Computed values

C7H4NiO2S7 (#15), under 2 GPa pressure | rVV10 | lowest zone-center optical phonon frequency (negative if imaginary): 43.70 cm⁻¹
MnCo3Te2Se2 (Cmm2) | SevenNet-l3i5 (machine-learned potential) | lowest zone-center optical phonon frequency (negative if imaginary): 61.80 cm⁻¹
Mo5Ga2C3 (#166) | PET-OMat-S (machine-learned potential) | lowest zone-center optical phonon frequency (negative if imaginary): 64.84 cm⁻¹
Mn2MoN (#160) | PET-OMat-S (machine-learned potential) | lowest zone-center optical phonon frequency (negative if imaginary): 91.06 cm⁻¹
SnC2N4 (#224) | BLYP | lowest zone-center optical phonon frequency (negative if imaginary): -145.8 cm⁻¹
ordered Hf0.5Ti0.5WSi2 (#47) | MACE-MPA-0 (machine-learned potential) | lowest zone-center optical phonon frequency (negative if imaginary): -130.0 cm⁻¹
CSe2 (carbon diselenide) (#205), under 1.5 GPa pressure | rVV10 | lowest zone-center optical phonon frequency (negative if imaginary): 32.30 cm⁻¹
PbGeO3 (Pmmn) | rev-vdW-DF2 | lowest zone-center optical phonon frequency (negative if imaginary): -169.2 cm⁻¹ | optical absorption threshold at 10 per micron: 3.280 eV | R at 589 nm: 19.87 % | refractive index n (λ = 589 nm): 2.608 | absorption index k at 589 nm: 0.000 | refractive index n (λ = 193 nm): 2.266 [experiment: PbGeO3 (phase not stated): refractive index = 2.042 (mean index)]